Computed values

Formula  Symmetry  Case  Method  D(E) averaged from about 0.2 eV below to about 0.2 eV above EF [states/eV per atom]
MgZn2  C2/c, #15  +1.5% biaxial strain in the (001) plane, other dimensions held  WC  0.250